aqueous-phase reaction of HF with Si(SiH3)(OH)2-SiH3 (Si cluster model) that breaks the Si-Si bond, 1 extra explicit H2O, 1 M etchant, associative mechanism / ωB97M-V/C-PCM//B3LYP-D4 (remark: this method missed its lab check; the change with temperature is unreliable) / log10 of the reaction rate per bond in 1/s from the Eyring equation at 80 °C with 1 M etchant: -3.5
NH4⁺-assisted Al–N cleavage by aqueous HF2⁻ in the Al(OH)2(H2O)-NHAl(OH)2(H2O) model of AlN, pathway with the new ligand coordinating to the metal first, 3 additional explicit waters, preformed etchant complex at 1 mol/L / ωB97M-V/SMD//B3LYP-D4 (remark: this method missed its lab check; the metal has fewer neighbors than in many solids, so may react far more easily than its film; the metal may hold too few waters; ωB97M-V's barriers on metals are below measured ones; forms with a further bridge, which can be much lower, were left out) / base-10 logarithm of the per-bond Eyring rate in s⁻¹ at 25 °C and a pre-associated etchant concentration of 1 mol L⁻¹: 5.1
acidic hydrolytic cleavage of the Hf-O bond joining Hf(OH)3 and OSi(OH)3 by H3O⁺ in aqueous solution, as a cluster model of hafnium silicate, hydrolysis in 1 M etchant with 3 extra explicit solvent waters / r2SCAN-D4/SMD//B3LYP-D4 (remark: this method missed its lab check; the change with temperature is unreliable; the metal has fewer neighbors than in many solids, so may react far more easily than its film; the metal may hold too few waters; ωB97M-V's barriers on metals are below measured ones; forms with a further bridge, which can be much lower, were left out) / log10 of the reaction rate per bond in 1/s from the Eyring equation at 80 °C with 1 M etchant: 4.9 / log10 of the reaction rate per bond in 1/s from the Eyring equation at 160 °C with 1 M etchant: 6.1
Si–N bond cleavage in the silicon nitride cluster model Si(NH2)2(OH)-NH2 by F⁻ with NH4⁺ in aqueous solution, associative route in 1 M pre-associated etchant with 3 extra explicit solvent waters / r2SCAN-D4/SMD//B3LYP-D4 (remark: this method missed its lab check; the change with temperature is unreliable; ωB97M-V's Si-N barriers are far below those from measured etch rates) / base-10 logarithm of the per-bond Eyring rate in s⁻¹ at 80 °C and a pre-associated etchant concentration of 1 mol L⁻¹: 7.3